First-principles data

formula  system  method  remark  upper-limit estimate of log10(k∞ / s⁻¹) at T = 200 °C  upper-limit estimate of log10(k∞ / s⁻¹) at T = 300 °C  upper-limit estimate of log10(k∞ / s⁻¹) at T = 400 °C
gas-phase reaction Si(NHMe)(NMe2)3 → Si(NMe2)3 + NHMe  -  a collision-limit estimate on ωB97M-V//PBE0-D3(BJ)  not checked against measurements  -28.8  -20.3  -14.3
gas-phase reaction Co(dmamp)3 → Co(dmamp)2 + dmamp  dmamp: 1-dimethylamino-2-methyl-2-propoxo  a collision-limit estimate on ωB97M-V//PBE0-D3(BJ)  not checked against measurements; a ground state's spin is unsure  3.9  6.7  8.7
gas-phase reaction CrCp(CO)2(NO) → CrCp(CO)(NO) + CO  -  a collision-limit estimate on r2SCAN-D4//PBE0-D3(BJ)  not checked against measurements; a ground state's spin is unsure  -3.3  0.6  3.3
gas-phase reaction SiMe3(acac) → SiMe2(acac) + Me  acac: acetylacetonato  a collision-limit estimate on ωB97M(2)//PBE0-D3(BJ)  not checked against measurements  -3.5  0.2  2.8